Calculated properties

thermal MoCl<sub>5</sub>–SiH<sub>4</sub> ALD cycle for MoSi<sub>2</sub> on the Mo/Si-terminated (110) face of tetragonal MoSi<sub>2</sub>, doses: 10 Pa for 2 s then 100 Pa for 10 s, with 5 s purges by a mean-field microkinetic model on rev-vdW-DF2 (worse than guessing on published processes) (remark: this model missed its lab check; some by-products' volatility is assumed; the precursor may go on decomposing, so the real window may end far lower; the film may be impure; by-products leave only because the model's crowding weakens their binding; a dose's limit may be the assumed depth at some temperatures) -> lowest deposition temperature within the ALD window, scanned from 50 to 400 °C 275 °C, upper temperature limit of the ALD window (scanned from 50 to 400 °C) 400 °C
thermal ALD of Ir on Ir(100) using sequential pulses of Ir(EtCp)(CHD), O<sub>3</sub> and H<sub>2</sub>, doses: 10 Pa for 2 s then 100 Pa for 10 s then 100 Pa for 10 s, with 5 s purges, chd: 1,3-cyclohexadiene by a mean-field microkinetic model on r2SCAN+rVV10//rev-vdW-DF2 (worse than guessing on published processes) (remark: this model missed its lab check; the model has no sink for the precursor's carbon, so any that stays limits growth) -> lowest deposition temperature within the ALD window, scanned from 50 to 400 °C 175 °C
three-step thermal ALD of Mo on the Mo(111) surface with sequential Mo(C<sub>6</sub>H<sub>6</sub>)<sub>2</sub>, O<sub>3</sub> and H<sub>2</sub> exposures, doses: 10 Pa for 2 s then 100 Pa for 10 s then 100 Pa for 10 s, with 5 s purges by a mean-field microkinetic model on rev-vdW-DF2 (worse than guessing on published processes) (remark: this model missed its lab check; the model has no sink for the precursor's carbon, so any that stays limits growth; saturation is unsure, as dense layers rebuild the surface; rests on which adsorbates are assumed to crowd each other; the precursor may go on decomposing, so the real window may end far lower; the film may be impure; by-products leave only because the model's crowding weakens their binding) -> lowest deposition temperature within the ALD window, scanned from 50 to 400 °C 300 °C
thermal ALD of Rh on Rh(100) from [RhCl(PF3)2]2, then HCOOH, doses: 10 Pa for 2 s then 100 Pa for 10 s, with 5 s purges by a mean-field microkinetic model on optB88-vdW//rev-vdW-DF2 (worse than guessing on published processes) (remark: this model missed its lab check) -> lowest deposition temperature within the ALD window, scanned from 50 to 400 °C 100 °C, upper temperature limit of the ALD window (scanned from 50 to 400 °C) 350 °C